[r2SCAN meta-GGA] Fe2SSe [P4mm] (remark: doubtful: it includes the strain energy of another functional's geometry): heat of formation = -0.16 eV atom⁻¹
[DFT (PBEsol)] orthorhombic K2AgBi [Cmcm]: heat of formation = -0.33 eV atom⁻¹
[MACE-MPA-0 (machine-learned potential)] SnGeBi4Se8, two-dimensional structure: heat of formation = -0.36 eV atom⁻¹
[DFT (PBE)] tetragonal MoW3Ge4Si4 [I4mm] (remark: doubtful: it includes the strain energy of another functional's geometry): heat of formation = -0.07 eV atom⁻¹
[DFT (PBE)] orthorhombic Hg3SnS4 [Cmmm]: heat of formation = -0.12 eV atom⁻¹
[LAK] tetragonal TiPd2Zn [P4/mmm] (remark: doubtful: it includes the strain energy of another functional's geometry): heat of formation = -0.43 eV atom⁻¹
[DFT (PBEsol)] Hf5Zr3C2N6 [Pm]: heat of formation = -1.75 eV atom⁻¹
[DFT (PBEsol)] orthorhombic PdNiSi2 [Pmm2]: heat of formation = -0.53 eV atom⁻¹
[DFT (PBEsol)] orthorhombic Ca2In [Pnma]: heat of formation = -0.40 eV atom⁻¹
[DFT (PBEsol)] trigonal InGa3Al2Sb6 [P3m1]: heat of formation = -0.09 eV atom⁻¹
[MACE-MPA-0+D3(BJ) (machine-learned potential)] monoclinic CdZnCl4 [C2/m], two-dimensional structure, 1L nanosheet: heat of formation = -1.22 eV atom⁻¹
[DFT-LDA] orthorhombic W2MoSi6 [C222] (remark: doubtful: it includes the strain energy of another functional's geometry): heat of formation = -0.41 eV atom⁻¹